First-principles data

r2SCAN run on Ca2PdCuAl4 (010) (space group Amm2), 4.2 Å thin film finished: vacuum work function = 3.08 eV
GAM run on In2MnTeO8 (100) (space group Cmmm), 9.9 Å thin film finished: vacuum work function = 6.89 eV
PBEsol run on NbW2Mo8 (100) (space group C2/m), 11.2 Å thin film finished: vacuum work function = 4.09 eV
PBEsol run on Fe4CoPdNi2 (100) (space group I4mm), 3.6 Å thin film finished: vacuum work function = 4.71 eV
PBEsol run on ordered Zr0.5Ti0.5PtSi (11-20) (space group R3m), 4.2 Å thin film finished: vacuum work function = 3.80 eV
r2SCAN run on ErTiGe, (001) film, about 8 Å thick, with Gd for the outermost Er finished: vacuum work function = 2.48 eV
PBEsol run on BiSbSeTe2, Br_Te (next to 3 Bi) in a sheet, 7.14% Br substitution (remark: doubtful) finished: vacuum work function = 4.05 eV
PBEsol run on Li2PtO3 (lithium platinate) (space group C2/m), (010) surface plane, 4.5 Å thin film finished: vacuum work function = 4.93 eV